Calculated properties

* Fr2GdAgCl6 (space group Fm-3m): r2SCAN+rVV10 shifted to the HSE06 gap direct optical absorption onset E_onset at 10 μm⁻¹ 7.05 eV, coefficient of direct absorption for 589 nm light 0.00 per μm, photovoltaic efficiency limit of a 0.5 μm film from direct optical transitions 0.0 %
* Ba4CePu3O12 (space group Im-3m): r2SCAN shifted to the HSE06 gap direct optical absorption onset E_onset at 10 μm⁻¹ 3.74 eV, coefficient of direct absorption for 589 nm light 0.00 per μm, photovoltaic efficiency limit of a 0.5 μm film from direct optical transitions 0.6 %
* CaHg3F8 (space group Pm-3m): r2SCAN shifted to the HSE06 gap + SOC direct optical absorption onset E_onset at 10 μm⁻¹ 5.20 eV, coefficient of direct absorption for 589 nm light 0.00 per μm, photovoltaic efficiency limit of a 0.5 μm film from direct optical transitions 0.1 %
* Fr2KInF6 (space group Fm-3m): r2SCAN shifted to the HSE06 gap + SOC direct optical absorption onset E_onset at 10 μm⁻¹ 8.19 eV, coefficient of direct absorption for 589 nm light 0.00 per μm, photovoltaic efficiency limit of a 0.5 μm film from direct optical transitions 0.0 %
* CsAt2 (space group I4/mmm): r2SCAN shifted to the HSE06 gap + SOC direct optical absorption onset E_onset at 10 μm⁻¹ 1.44 eV, photovoltaic efficiency limit of a 0.5 μm film from direct optical transitions 32.5 %
* Tl2ReCl6 (space group Fm-3m): r2SCAN+rVV10 shifted to the HSE06 gap direct optical absorption onset E_onset at 10 μm⁻¹ 3.16 eV, coefficient of direct absorption for 589 nm light 0.00 per μm, photovoltaic efficiency limit of a 0.5 μm film from direct optical transitions 1.9 %
* Rb3KF4 (space group Pm-3m): r2SCAN shifted to the HSE06 gap direct optical absorption onset E_onset at 10 μm⁻¹ 8.72 eV, coefficient of direct absorption for 589 nm light 0.00 per μm, photovoltaic efficiency limit of a 0.5 μm film from direct optical transitions 0.0 %
* Ra2FePuO6 (space group Fm-3m): r2SCAN+U shifted to the HSE06 gap direct optical absorption onset E_onset at 10 μm⁻¹ 3.89 eV, coefficient of direct absorption for 589 nm light 0.00 per μm, photovoltaic efficiency limit of a 0.5 μm film from direct optical transitions 3.5 %